| crystal | symmetry | system | method | result |
|---|---|---|---|---|
| Ga27As26N | P1 | V(Ga), 1a site (0.52, 0.04, 0.84), most favorable growth conditions for the defect | r2SCAN with HSE06 band edges | formation energy with Fermi level at valence band top (charge +1) 2.99 eV; formation energy with Fermi level at valence band top (charge 0) 3.81 eV; formation energy with Fermi level at valence band top (charge -1) 4.11 eV; formation energy with Fermi level at valence band top (charge -2) 4.41 eV; formation energy with Fermi level at valence band top (charge -3) 4.90 eV |
| RuNiY2 | P4/mmm | (001) face, a half layer of Ni termination above Y | r2SCAN | tensile surface stress averaged over directions -0.4 N/m |